With rev-vdW-DF2, we obtain for the reaction Mo((CH3)3CN)2Cl2* → Mo((CH3)3CN)Cl2* + (CH3)3CN* on Mo(110) precovered with 2.3 (CH3)3CN per nm² (1.75 nm² cell) (remark: the barrier may be too high, as the path starts above the reactants' lowest state) a Mo-N separation at the saddle point for the dissociating bond of 2.81 Å, a rigid-slab imaginary frequency at the first-order saddle point, given as a positive number of 108 cm-1, a Bader charge on the adsorbate in the transition state (net) of -2.50 e and a zero-point vibrational energy correction to the forward reaction barrier of -0.04 eV. With rev-vdW-DF2, we obtain for Mo(NH2)(CO)4* → Mo(CO)4* + NH2* on the Mo/N-terminated β-Mo2N(001) surface a Mo-N separation at the saddle point for the dissociating bond of 3.32 Å, a rigid-slab imaginary frequency at the first-order saddle point, given as a positive number of 145 cm-1, a Bader charge on the adsorbate in the transition state (net) of -1.98 e and a zero-point vibrational energy correction to the forward reaction barrier of -0.06 eV.